DFT results

CaSi2Zn2 in No. 139, geometry optimized at the r²SCAN level
functional: LAK
mean Fermi velocity vF: 9.08 ×10⁵ m/s

CaCo2Si2 in No. 139, geometry optimized at the r²SCAN level
functional: DFT-PBEsol
mean Fermi velocity vF: 5.06 ×10⁵ m/s

Pd3Bi2S2 in C2/m, r2SCAN structure, axes c < b < a
functional: LAK
mean Fermi velocity vF: 6.53 ×10⁵ m/s

Pd3Bi in Pmma, r2SCAN structure, axes c < b < a
functional: DFT-PBEsol
mean Fermi velocity vF: 4.36 ×10⁵ m/s

yuanjiangite (AuSn), geometry optimized at the r²SCAN level
functional: DFT-HSE06
mean Fermi velocity vF: 13.8 ×10⁵ m/s

AsLaRh in No. 109, geometry optimized at the r²SCAN level
functional: DFT-r2SCAN
mean Fermi velocity vF: 4.17 ×10⁵ m/s

YReB4 in Pbam, r2SCAN structure, axes c < a < b
functional: r²SCAN + SOC
mean Fermi velocity vF: 3.26 ×10⁵ m/s

AlAuSc in No. 190, geometry optimized at the r²SCAN level
functional: LAK
mean Fermi velocity vF: 4.64 ×10⁵ m/s